Calculated properties

[r2SCAN+rVV10] C9H13N3O5 (No. 4): volume = 8.1 A^3/atom
[r2SCAN] Ir3Ni7 (No. 12): volume = 11.8 A^3/atom
[r2SCAN] AmBrF (No. 129): volume = 21.7 A^3/atom
[r2SCAN] Rh3MgY2Ge4 (No. 115): volume = 18.2 A^3/atom
[r2SCAN+U] PbMnNpO5 (P-1): volume = 15.7 A^3/atom
[r2SCAN] SnNb2B (No. 194): volume = 16.4 A^3/atom
[r2SCAN] In3PdSc6 (No. 11): volume = 22.1 A^3/atom
[r2SCAN] MgCaK2H6 (No. 225): volume = 14.9 A^3/atom